First-principles data

| crystal | symmetry | functional | result |
|---|---|---|---|
| Rb2VI4Br2 | C2/m | r2SCAN+U+rVV10 | m*_DOS (electrons) 6.0 m_e; 300 K effective density of conduction-band states NC 3.7e+20 cm⁻³; energy offset of the next same-spin conduction band 0.00 eV; exchange splitting between the conduction band minima of the two spin channels 1.13 eV; effective mass (holes) 1.1 m_e; m*_DOS,h 1.8 m_e |
| monoclinic dimethylarsinic acid (C2H7AsO2) | - | r2SCAN+rVV10 | m*_DOS (electrons) 0.50 m_e; 300 K effective density of conduction-band states NC 9e+18 cm⁻³; energy separation between the two lowest conduction bands 1.15 eV; effective mass (holes) 5.0 m_e; m*_DOS,h 8.9 m_e; effective DOS Nv (T = 300 K) 6.7e+20 cm⁻³ |
| BiRuO4 | Pc | r²SCAN | m*_DOS (electrons) 2.5 m_e; 300 K effective density of conduction-band states NC 9.9e+19 cm⁻³; energy offset of the next same-spin conduction band 0.03 eV; effective mass (holes) 1.3 m_e; m*_DOS,h 2.5 m_e; effective DOS Nv (T = 300 K) 1e+20 cm⁻³ |
| Ag5DyF8 | I-4 | r²SCAN | m*_DOS (electrons) 0.49 m_e; 300 K effective density of conduction-band states NC 8.7e+18 cm⁻³; energy separation between the two lowest conduction bands 4.27 eV; effective mass (holes) 6.3 m_e; m*_DOS,h 11 m_e; effective DOS Nv (T = 300 K) 9.2e+20 cm⁻³ |
| Ag2TeS | Cm | r2SCAN+rVV10 | m*_DOS (electrons) 0.26 m_e; 300 K effective density of conduction-band states NC 3.4e+18 cm⁻³; energy separation between the two lowest conduction bands 2.73 eV; effective mass (holes) 0.59 m_e; m*_DOS,h 2.6 m_e; effective DOS Nv (T = 300 K) 1e+20 cm⁻³ |
| Ba4SiSb4 | P42/nmc | r2SCAN+rVV10 | m*_DOS (electrons) 0.91 m_e; 300 K effective density of conduction-band states NC 2.2e+19 cm⁻³; energy separation between the two lowest conduction bands 0.32 eV; effective mass (holes) 0.70 m_e; m*_DOS,h 1.4 m_e; effective DOS Nv (T = 300 K) 4.2e+19 cm⁻³ |
| Fe2MgO5 | Cmcm | r2SCAN+U | m*_DOS (electrons) 3.1 m_e; 300 K effective density of conduction-band states NC 1.3e+20 cm⁻³; energy offset of the next same-spin conduction band 0.00 eV; effective mass (holes) 1.6 m_e; m*_DOS,h 4.2 m_e; effective DOS Nv (T = 300 K) 2.2e+20 cm⁻³ |
| C16H24N2NiO14S2 | P-1 | r2SCAN+rVV10 | m*_DOS (electrons) 6.4 m_e; 300 K effective density of conduction-band states NC 4e+20 cm⁻³; energy offset of the next same-spin conduction band 0.27 eV; exchange splitting between the conduction band minima of the two spin channels 0.00 eV; effective mass (holes) 4.4 m_e; m*_DOS,h 7.1 m_e |
| Lu2Ba3O5Te | P4/mmm | r²SCAN | m*_DOS (electrons) 0.54 m_e; 300 K effective density of conduction-band states NC 9.9e+18 cm⁻³; energy separation between the two lowest conduction bands 0.52 eV; effective mass (holes) 0.86 m_e; m*_DOS,h 4.3 m_e; effective DOS Nv (T = 300 K) 2.2e+20 cm⁻³ |
| Sr2PbF6 | Immm | r²SCAN | m*_DOS (electrons) 1.7 m_e; 300 K effective density of conduction-band states NC 5.4e+19 cm⁻³; energy separation between the two lowest conduction bands 0.75 eV; effective mass (holes) 3.4 m_e; m*_DOS,h 6.2 m_e; effective DOS Nv (T = 300 K) 3.8e+20 cm⁻³ |
| ErTb2N3 | P-3m1 | r²SCAN | m*_DOS (electrons) 0.54 m_e; 300 K effective density of conduction-band states NC 1e+19 cm⁻³; energy separation between the two lowest conduction bands 3.49 eV; effective mass (holes) 0.47 m_e; m*_DOS,h 1.1 m_e; effective DOS Nv (T = 300 K) 2.9e+19 cm⁻³ |
| Y2As4O9 | P-1 | r²SCAN | m*_DOS (electrons) 2.3 m_e; 300 K effective density of conduction-band states NC 8.6e+19 cm⁻³; energy separation between the two lowest conduction bands 0.28 eV; effective mass (holes) 2.0 m_e; m*_DOS,h 3.7 m_e; effective DOS Nv (T = 300 K) 1.8e+20 cm⁻³ |
| Ag2SrTeSe | P3m1 | r2SCAN+rVV10 | m*_DOS (electrons) 0.15 m_e; 300 K effective density of conduction-band states NC 1.4e+18 cm⁻³; energy separation between the two lowest conduction bands 1.76 eV; effective mass (holes) 0.56 m_e; m*_DOS,h 1.0 m_e; effective DOS Nv (T = 300 K) 2.7e+19 cm⁻³ |
| ilmenite-type LiTaO3 | R-3 | r²SCAN | m*_DOS (electrons) 15 m_e; 300 K effective density of conduction-band states NC 1.5e+21 cm⁻³; energy separation between the two lowest conduction bands 0.01 eV; effective mass (holes) 2.4 m_e; m*_DOS,h 8.1 m_e; effective DOS Nv (T = 300 K) 5.8e+20 cm⁻³ |
| AuRbSe | Cmcm | r2SCAN+rVV10 | m*_DOS (electrons) 0.71 m_e; 300 K effective density of conduction-band states NC 1.5e+19 cm⁻³; energy separation between the two lowest conduction bands 0.13 eV; effective mass (holes) 0.92 m_e; m*_DOS,h 1.0 m_e; effective DOS Nv (T = 300 K) 2.7e+19 cm⁻³ |
| RhBa2OF6 | Cc | r²SCAN | m*_DOS (electrons) 8.2 m_e; 300 K effective density of conduction-band states NC 5.9e+20 cm⁻³; energy offset of the next same-spin conduction band 1.54 eV; effective mass (holes) 1.0 m_e; m*_DOS,h 8.5 m_e; effective DOS Nv (T = 300 K) 6.2e+20 cm⁻³ |